First-principles data

Crystal & Case & Theory & Remark & Permeation barrier (highest point on the lowest-barrier path through the glass, relative to the free gas) [eV] & Activation energy for diffusion, from the most stable site to the top of the easiest path through the glass [eV] \\
\hline
densified amorphous SiO2 & one Ne atom, at one cell's bottleneck, in a ring of 10 Si and 10 O atoms, centred 1.84 Å from the nearest atom of the undisturbed glass, closest contact Ne to O 2.28 Å & rev-vdW-DF2 on r2SCAN+rVV10 geometries & not checked against measurements; the glass is a bond-switching model & 0.94 & 1.01 \\
non-crystalline HfO₂ & one H2 molecule, bottleneck geometry for a single cell: centre to nearest atom of the empty glass 1.46 Å, shortest guest–glass separation H···O 1.70 Å & rev-vdW-DF2 on r2SCAN+rVV10 geometries & not checked against measurements; a learned potential made the glass; bonds of the glass change; for the intact gas, which may also react with the glass; the gas reacts beyond the saddle; a lower path may be missing & 2.61 & 1.78 \\